First-principles data

- GaVTe4 (P2/m), -1.5% uniaxial strain along [001]: PBE+D3(BJ) DOS near EF (about ±0.4 eV) 0.604 states/eV per atom, max. atomic spin moment ms 1.133 μB
- TiZrNb2O8 (Pmm2, #25): revTPSS (remark: doubtful) DOS near EF (about ±0.4 eV) 0.406 states/eV per atom, spin polarization near the Fermi level 88.81 %